First-principles data

GGA-PBEsol run on (1 0 0)-oriented Be4B surface (P4/nmm), 10.0 Å film finished: near-Fermi-level density of states (DOS, window half-width ≈ 0.2 eV) = 0.116 states/eV per atom
DFT-LDA run on (0 0 1)-oriented CaSn2Bi2 surface (Cmcm), 9.2 Å film finished: near-Fermi-level density of states (DOS, window half-width ≈ 0.2 eV) = 0.473 states/eV per atom
vdW-DF2 run on (10-10)-oriented PdNi5 surface (P-3m1), 4.4 Å film finished: near-Fermi-level density of states (DOS, window half-width ≈ 0.2 eV) = 1.773 states/eV per atom, spin polarisation in the vicinity of the Fermi level = -81.48 %, maximum atom-resolved spin moment = 0.846 Bohr magnetons
HSE06 hybrid DFT run on Ba2Au6AgZn (C2/m), (010) surface, 6.9 Å film (remark: doubtful) finished: near-Fermi-level density of states (DOS, window half-width ≈ 0.2 eV) = 0.261 states/eV per atom
vdW-DF3-opt1 run on (1 1 0)-oriented VW2Si6 surface (I4/mmm), 6.7 Å film finished: near-Fermi-level density of states (DOS, window half-width ≈ 0.2 eV) = 0.789 states/eV per atom
r2SCAN meta-GGA run on (1 0 1)-oriented Hf5AlPb2 surface (I4/mcm), 12.3 Å film finished: near-Fermi-level density of states (DOS, window half-width ≈ 0.2 eV) = 0.849 states/eV per atom
MVS run on RhAl2 (P-62m) finished: near-Fermi-level density of states (DOS, window half-width ≈ 0.2 eV) = 0.229 states/eV per atom
optB88-vdW run on PtPd8 (I4/mmm) finished: near-Fermi-level density of states (DOS, window half-width ≈ 0.2 eV) = 2.124 states/eV per atom
DFT-LDA run on Ta5Ru, film, in (010) orientation,, about 14 Å thick ({110} on the underlying cubic axes), with Hf for the outermost Ta finished: near-Fermi-level density of states (DOS, window half-width ≈ 0.2 eV) = 1.173 states/eV per atom
GGA-PBEsol run on LaPdCuSn2 (P21/m), (100) surface, 9.1 Å film finished: near-Fermi-level density of states (DOS, window half-width ≈ 0.2 eV) = 0.618 states/eV per atom
OFR2 run on (10-10)-oriented La3Pt2NiIn3 surface (P-62m), 19.7 Å film finished: near-Fermi-level density of states (DOS, window half-width ≈ 0.2 eV) = 0.823 states/eV per atom
r2SCAN+SOC run on (1 1 0)-oriented V2MoPd surface (P4/mmm), 4.3 Å film finished: near-Fermi-level density of states (DOS, window half-width ≈ 0.2 eV) = 1.078 states/eV per atom